Simulation summary

formula  space group  system  method  remark  result
perovskite SrZrO3 with 2 La for Sr and 1 Sr vacancy in 8 formula units  -  lowest arrangement found, stress-free, space group Pm, pseudocubic axes a ≤ b ≤ c  PBEsol  not checked against measurements  unit-cell dimension a 4.070 Å; lattice parameter b 4.070 Å; c 4.098 Å; volume per formula unit 67.89 Å3; mean angle subtended at a shared anion by adjacent octahedral cations 154.6 degrees; maximum deviation of the cell angles from 90° 0.5 degrees
baddeleyite (ZrO2)  -  F–F complex (F_O–F_O), charge +1, spin 1/2, on the O site with 3 Zr at a mean 2.09 Å and the O site with 3 Zr at a mean 2.09 Å, about C1 symmetry, nucleus: Zr with 7 O at 2.07 to 2.27 Å, 3.28 Å from the atom with the most spin  HSE06  -  spin-up minus spin-down electron count in the atom's Voronoi cell 0.113 electrons; l = 0 projected spin population in the atom's PAW sphere 0.007 electrons; Np↑ − Np↓ in the atom's PAW sphere 0.001 electrons; integrated d spin density inside the atomic PAW sphere 0.077 electrons; f-projected spin magnetization within the atom's PAW sphere 0.001 electrons
amorphous In-Ga-Zn-O (In:Ga:Zn = 4:1:1)  -  nearest metal to an H on metal at an O vacancy holding one H (charge -1; with two electrons trapped on metals)  LAK ΔSCF on r2SCAN geometries  not checked against measurements; a learned potential made the glass; without the cell's charged background, about 0.2 eV higher per unit of positive charge; most sites may ionize in a larger cell; some sites aren't minima in HSE06; some sites include a lasting rearrangement of the glass; most sites are probably less stable than at charge +1  In 3d BE shift vs. the defect-free film's In mean (average of 13 In sites) -0.03 eV; lowest shift in In 3d core-electron binding energy (ΔCEBE) among 13 indium sites, measured from the indium mean in the defect-free film -0.28 eV; highest indium 3d binding-energy shift among the 13 sites occupied by indium, with that element's mean in the defect-free film taken as zero 0.23 eV; In 3d core-level shift (CLS) from the mean In 3d binding energy of the defect-free film, averaged over the 4 sites with 4 O and 1 H nearest neighbours 0.01 eV; In 3d core-level shift (CLS) from the mean In 3d binding energy of the defect-free film, averaged over the 8 sites with 5 O and 1 H nearest neighbours -0.09 eV
hydroxylated β-Ga2O3(010), with 5.8 terminal OH and 5.8 bridging OH per nm²  -  reaction O-H* + SiH2Cl2 → O-SiH2Cl* + HCl (first ligand exchange), 1.37 nm² cell  HSE06-D3(BJ)//r2SCAN+rVV10  -  calculated gap between the highest occupied and lowest unoccupied levels of the unreacted thin slab (surface states included) 4.62 eV; highest occupied level of the slab relative to the vacuum level before the reaction -7.80 eV; energy of the slab's lowest unoccupied state relative to the vacuum level before reaction -3.18 eV
substitutional W (Si site) at the (101) twin boundary of NiSi in the MnP structure  -  boundary loaded with 0.99 solute atoms per nm²  r2SCAN  a lower structure may exist  shortest W-Ni contact 2.40 Å; shortest W-Si contact 2.77 Å; QTAIM (Bader) atomic charge of the W solute 0.87 e; expansion normal to the boundary relative to the clean boundary 0.02 Å
α-cristobalite SiO2(101) with 4.9 single silanols per nm²  -  band of the Si-O stretch of OH bonded to Si (mixed with the bend of OH bonded to Si; motion of the slab's own bonds; the lower in wavenumber of 2 such; 2 modes per cell) at the reacting site before the step O-MoOCl3* + H2O → O-MoOCl2(OH)* + HCl (earlier: MoOCl4 binds at O-H and loses Cl as HCl), 1.6 nm² cell  r2SCAN+rVV10  such values missed their lab check in r2SCAN+rVV10; less sure, as it couples to atoms that were held  mean harmonic wavenumber weighted by IR intensity 888 1/cm
alpha-Al2O3  -  C dopant on an O site (C_O), net spin moment: 1 μB for charge +5, 0 μB for charge +4, metastable defect configuration for charge +4  r2SCAN  it has rearranged away from the named sites; one charge is never the lowest (negative U); the same atoms are lower as another defect; an unsure charge correction; one charge would lose its carrier to a band; from an extrapolated curve; such barriers missed their lab check, and real ones can be far lower  Marcus barrier for valence-band hole capture by the +4 charge state 0.59 eV
clean Al(111)  -  ordered monolayer of the carboxylic acid C12H22O2 (R-COOH → RCOO* + ½ H2, R = undec-10-enyl), 3.63 molecules/nm², 1 per cell  r2SCAN+rVV10 on rev-vdW-DF2 geometries  this kind of calculation missed its lab check; such changes were mostly too negative; a thicker slab binds a little more weakly  work function shift relative to the uncoated surface -1.41 eV
interstitial O near the interface of Si2N2O on Si(001)  -  2.6 Å into the amorphous Si2N2O from interface 2, bonded to 3 Si at charge 0, bonded to 3 Si at charge -2  HSE06  one site in one model; one charge is only metastable; this method missed its lab check  (0/-2) charge transition level above the Si VBM 1.81 eV; trap depth below the Si conduction band, 0/-2 transition -0.68 eV; Fermi level above the amorphous Si2N2O VBM at which charge states 0 and -2 have equal formation energy 3.50 eV; EC − Et (0/-2, a-Si2N2O) 1.51 eV
*CH3OH → *CH3O + *H on CH2CHCH2*-precovered Mo(321), 2.7 CH2CHCH2* nm⁻²  -  lateral cell area: 1.11 nm²  optB88-vdW//rev-vdW-DF2  the same calculation in rev-vdW-DF2 missed its lab check on clean surfaces' barriers; the layer rearranges into a higher form than its reference, and a lower one may exist  reverse activation energy relative to the separately adsorbed products 1.81 eV
monoclinic HfO2  P21/c  Lu–F complex (Lu_Hf–F_O), charge -1, spin 1/2, on the O site with 3 Hf at a mean 2.08 Å, about C1 symmetry, nucleus: Hf with 7 O at 2.07 to 2.25 Å, 3.2 Å from the atom with the most spin  HSE06  hardly checked against measurements for such a metal; the orbital term is left out, and may be large; the isotropic part lacks core polarization  Hf-177 isotropic HFCC -18.8 MHz; dipolar ¹⁷⁷Hf hyperfine coupling constant T (A∥ = a_iso + 2T) 5.97 MHz
(CH3)3CNH2* on Ir(111) with C5H5 preadsorbed at 1.9 nm⁻²  -  lateral cell area: 1.61 nm²  optB88-vdW//rev-vdW-DF2  the same calculation in rev-vdW-DF2 missed its lab check on clean surfaces; the layer has a lower arrangement that the search missed  ΔE_ads (negative for stable adsorption) -1.42 eV
unmodified AlN (10-10) surface  -  ordered monolayer of the phosphonic acid C6H6F9O3P (R-PO(OH)2 → RPO3H* + H*, R = 1H,1H,2H,2H-perfluorohexyl, H* on a surface anion)  BEEF-vdW on rev-vdW-DF2 geometries  this kind of calculation missed its lab check; at one density or more, protons moved, so the layer isn't quite the equation's product  most stable coverage by energy per molecule (among 2.16, 2.59 and 3.24) 3.24 molecules/nm²
alpha-quartz GeO2  P3121  Al dopant on a Ge site (Al_Ge), charge +1, spin 1, about C2 symmetry, nucleus: Ge with 4 O at 1.73 to 1.76 Å, 4.02 Å from the atom with the most spin, mean of 2 alike  HSE06  the isotropic part lacks core polarization  isotropic ⁷³Ge hyperfine constant 0.70 MHz; uniaxial part (A∥ − A_iso)/2 of the Ge-73 hyperfine tensor -0.04 MHz
ML HfSe2/ML Al2Se3 vdW heterostructure (Al2Se3 in the polar α-In2Se3 phase)  -  1×1/1×1 interface, polar sheet strained to commensurability, its P toward HfSe2, contact on its CN = 4 side  r2SCAN+rVV10  not checked against measurements; rough, as the gap is nearly or fully closed  interlayer binding energy per unit area 16.27 meV/Å²; d_int (distance between the layers' facing atomic planes) 3.220 Å; electrostatic potential difference (top vacuum minus bottom vacuum) 1.849 V; electron transfer to HfSe2 from the polar layer 2.56 ×10¹² cm⁻²
Si-Ge bond oxidation by H2O2 + HF in water (SiGe, cluster model SiH3-GeH3)  -  multi-step oxidation pathway, 3 extra explicit waters, 1 mol L⁻¹ pre-associated etchant  ωB97M-V/C-PCM//B3LYP-D4  this method missed its lab check; the change with temperature is unreliable; ωB97M-V's barriers for Ge and SiGe are far above those from measured etch rates  log10 of the per-bond transition state theory rate in s⁻¹ at 80 °C with 1 M preformed etchant complex -9.0
amorphous gallium zinc oxide with an atomic Ga:Zn ratio of 5:1  -  O atom (bonded to 3 Ga; 3.09 Å from the defect) at an O vacancy holding one H (charge +1; as H on metal; the missing O was bonded to 3 Ga; nearest metals Ga at 1.7 Å, Ga at 1.8 Å, Ga at 2.6 Å, Ga at 3.3 Å and Ga at 3.4 Å)  HSE06 on r2SCAN geometries  such values missed their lab check; a learned potential made the glass; includes a lasting rearrangement of the glass  C_Q(¹⁷O) 6.03 MHz
Ru(CO)5 on NH-precovered Ru(0001) (7.5 NH/nm²)  -  lateral cell area: 1.59 nm²  rev-vdW-DF2  a ligand is bound by another atom than usual; an adsorbed state may be short-lived; it may split as it lands; the layer has a lower arrangement that the search missed  Bader charge on the adsorbate (net) -1.47 e; work function change upon adsorption, ΔΦ 1.04 eV; highest adsorbate normal-mode frequency (harmonic approximation) 1994 1/cm
the reaction Rh(EtCp)(chd)* → Rh(chd)* + (EtCp)* on Rh(111) precovered with 7.6 O per nm²  -  1.57 nm² cell, chd: 1,3-cyclohexadiene  harmonic transition-state theory on rev-vdW-DF2  this method missed its lab check on clean surfaces' barriers; the layer rearranges into a lower form than its reference; includes a transfer of charge that depends on the cell, and is probably overstated; the layer has a lower arrangement that the search missed; counts from the reactant's rearranged layer; the top may be too high, as its layer is in a higher form than the reactant's; the search may have missed a lower arrangement of the layer; DFT didn't follow the whole path; may be too fast, as any rise to the separated fragments isn't counted  base-10 logarithm of the forward reaction rate constant in s⁻¹ at 200 °C -2.0; base-10 logarithm of the forward reaction rate constant in s⁻¹ at 300 °C 0.4; base-10 logarithm of the forward reaction rate constant in s⁻¹ at 400 °C 2.0
wurtzite AlN with Zn on 8.33% of the cation sites and Ge on 8.33% of the cation sites  -  stress-free, one quasi-random Al40Zn4Ge4N48 cell, uniform polarization reversal through the layered hexagonal structure  HSE06 on r2SCAN+rVV10 geometries  -  calculated band gap (at the transition state) 3.7 eV
gaseous SiMeF  -  name: fluoro(methyl)silicon  binary-encounter-Bethe (BEB) theory on G0W0 levels//ωB97X-D3(BJ)  not checked against measurements  electron-impact total ionization cross section (TICS) at 10 eV 0.151 Å²; electron-impact total ionization cross section (TICS) at 12 eV 0.534 Å²; electron-impact total ionization cross section (TICS) at 15 eV 1.14 Å²; electron-impact total ionization cross section (TICS) at 20 eV 2.76 Å²; electron-impact total ionization cross section (TICS) at 30 eV 5.12 Å²; electron-impact total ionization cross section (TICS) at 50 eV 7.03 Å²
MoC  P-6m2  Ag migration by the vacancy mechanism, on Mo's site, paired with a vacancy of Mo, rich limits set by the pure elements or spontaneous vacancies, ignoring other compounds  RPBE on r2SCAN geometries  the same calculation in r2SCAN missed its lab check; diffusion in real samples may be far faster  activation energy of diffusion with equilibrium vacancies, Mo-rich 7.99 eV; activation energy of diffusion with equilibrium vacancies, C-rich 7.63 eV
MgO  -  Ar_i diffusion, path: the lowest for long-range travel, charge 0  r2SCAN  a rival form or path lies close; not checked against measurements  lowest principal value of the migration dipole tensor, P_saddle − ⟨P_ground⟩ with the ground state averaged over its orientations (positive when it dilates the lattice) -22.6 eV; middle eigenvalue of ΔP = P_saddle − ⟨P_ground state⟩, with ⟨ ⟩ the average over orientations (positive for lattice expansion) 9.2 eV; largest eigenvalue of ΔPij = Pij(saddle) − ⟨Pij(ground state)⟩ averaged over orientations (positive for lattice expansion) 17.4 eV
gas-phase reaction RuF5 + HBr → RuBrF4 + HF  -  -  PW6B95-D3(BJ)//ωB97X-D3(BJ)  the same calculation in ωB97M-V missed its lab check on activation energies  ΔH‡ for the quartet channel at T = 298 K referenced to the isolated reactants -57.2 kJ mol⁻¹
(2×1)-reconstructed Si(100) surface with each dimer atom capped by a single H  -  etch step (*Si)2(*SiH)SiF + HF(g) + H2O(g) → (*Si)(*SiH)SiF2 + *SiH + H2O(g) (HF breaking the Si-Si back bond, with H2O as the proton's relay; doped with P; P in place of a subsurface Si, two bonds from the site), 1.18 nm² slab model  rev-vdW-DF2//r2SCAN+rVV10  not checked against measurements; a state is metallic, and so sensitive to the k-mesh  ΔE_ads of the co-adsorbed reactant pair (negative if favorable) -0.86 eV; ΔE on going from isolated reactants to isolated products at the preferred site among those tested -0.74 eV
α-Ga2O3:W (R-3c) with 1.56% of Ga replaced by W (6.5 × 10^20 cm^-3)  -  periodically doped with neutral impurities, r2SCAN cell parameters from before doping, excluding SOC  TASK on r2SCAN geometries  not checked against measurements  impurity potential seen by electrons 1.04 eV from EC at a crystal momentum transfer of 0.59 Å⁻¹ (rms matrix element × V_cell) 34 eV Å³
BN  F-43m  H–Be complex (H_i–Be_B), most stable geometry for each charge state  HSE06  the pair may not be bound; not checked against measurements  ΔEf (q = -2, EF = E_VBM) at a hydrostatic volume change ΔV/V0 = -1.5% 298 meV; ΔEf (q = -2, EF = E_VBM) at a hydrostatic volume change ΔV/V0 = +1.5% -298 meV; formation energy shift for q = -2 at EF = EV under -2% in-plane biaxial strain on (001), energetically preferred orientation 369 meV; formation energy shift for q = -2 at EF = EV under +2% in-plane biaxial strain on (001), energetically preferred orientation -1010 meV; change in defect formation energy at -1% strain under uniaxial stress along [110] for charge state -2, most favorable orientation, Fermi level at the VBM 20 meV; change in defect formation energy at +1% strain under uniaxial stress along [110] for charge state -2, most favorable orientation, Fermi level at the VBM -292 meV
ferroelectric Pca2_1 Hf0.5Zr0.5O2(001) film sandwiched between Ti-terminated TiN(111) electrodes under short-circuit conditions  -  8 cation planes thick, ordered alloy, rock-salt TiN strained to fit the film, abrupt single-domain model, polarization counted from cubic fluorite, with Nb in place of all the outermost cations and 1/2 O added for each outermost cation at its top interface  r2SCAN+rVV10  not checked against measurements; such voltages were far off in lab checks, mostly with the wrong sign  built-in potential at zero displacement field (top minus bottom electron barrier) 0.91 V
reaction Al(CH3CH(CH2)CH3)2(acac)* → Al(CH3CH(CH2)CH3)2* + acac* on Al/Cu-terminated θ-CuAl2(101)  -  acac: acetylacetonate  harmonic transition-state theory on RPBE//rev-vdW-DF2  -  log₁₀(k_−1/s⁻¹), reverse step, per site with θ = 1 for each reacting adsorbate, T = 300 °C 6.7; reactive sticking coefficient at 300 °C (log10) -15.8
hydroxylated hexagonal La2O3(0001), with 10.0 OH per nm²  -  reaction O-H* + ZrCl4 → O-ZrCl3* + HCl (first ligand exchange), 1.20 nm² cell  transition-state theory on RPBE//r2SCAN+rVV10  r2SCAN+rVV10 missed its lab check on barriers; a higher saddle may lie on the way  common logarithm of the rate constant in s⁻¹ for going from an intermediate over the barrier at 100 °C 3.2; common logarithm of the rate constant in s⁻¹ for going from an intermediate over the barrier at 200 °C 5.4; common logarithm of the rate constant in s⁻¹ for going from an intermediate over the barrier at 300 °C 6.8; common logarithm of the rate constant in s⁻¹ for going from an intermediate over the barrier at 400 °C 7.8
HfZrO4  Pc  Fe dopant on a Hf site (Fe_Hf), polar orthorhombic phase, Hf and Zr in alternate (001) planes, charge +1, spin 5/2, about C1 symmetry, nucleus: O with 1 Fe at 2.16 Å, 1 Hf at 2.29 Å and 1 Zr at 2.33 Å, 2.16 Å from the atom with the most spin  PBEsol on HSE06 geometries  a lower, rearranged state exists; not a gapped ground state in this method  isotropic ¹⁷O hyperfine constant A_iso -15.0 MHz; ¹⁷O dipolar hyperfine coupling T (A∥ = a_iso + 2T) -17.3 MHz; nuclear quadrupole coupling constant of ¹⁷O -9.17 MHz; spin-up minus spin-down electron count in the atom's Voronoi cell 0.761 electrons
Si-O• defect near the SiO2/Si(001) interface in interface model 3  -  5.3 Å into the amorphous SiO2 from interface 1, total charge 0, reaction: O-H → bare O + H on a nearby anion  RPBE  one path at one site in one model; not checked against measurements  forward activation energy 2.68 eV; reverse activation energy 0.38 eV; reaction energy, ΔE 2.30 eV